DFT results

YRhGa (Pnma)
functional: GGA-PBE
formation energy per atom: -0.89 eV per atom

Nb2Sn5 (F222)
functional: r2SCAN+rVV10
formation energy per atom: -0.09 eV per atom

Mg2Zr5N8 (Immm)
functional: r²SCAN
formation energy per atom: -1.59 eV per atom

CsRu2P2 (I4/mmm)
functional: r²SCAN
formation energy per atom: -0.75 eV per atom